DFT results

Compound & Symmetry & System & Functional & Remark & Result \\
\hline
PtAuCuIn & I-4m2 & (100) facet, slab thickness = 6.0 Å & r2SCAN+SOC & - & E_vac − E_F 4.5 eV \\
Fe2CoAl & F-43m & (110) surface, 9.9 Å film & optB86b-vdW & - & total magnetic moment per atom 1.3 μ_B/atom \\
TiNi2Al5 & I4/mmm & (100) facet, slab thickness = 7.8 Å & r2SCAN & - & E_vac − E_F 4.6 eV \\
Hf4Pt4Zn3Cd & P-1 & - & r2SCAN & - & E_f -0.9 eV atom⁻¹ \\
Co3Cu3Sn2 & Pmmm & - & PET-OMat-S (machine-learned potential) & - & atomic volume 14 Å³ per atom \\
CdMgHg2S3Se & Pm & - & MS2 & - & E_f -0.6 eV atom⁻¹ \\
TaNbCo2 & P21/m & - & vdW-DF2 & doubtful: it includes the strain energy of another functional's geometry & E_f -0.1 eV atom⁻¹ \\
6H-BaFeO3 & P63/mmc & - & PBEsol & - & near-Fermi-level density of states (DOS, window half-width ≈ 0.4 eV) 0.259 states/eV per atom; spin polarization ratio near the Fermi energy -55.01 %; highest spin magnetic moment among all atomic sites 3.416 μB \\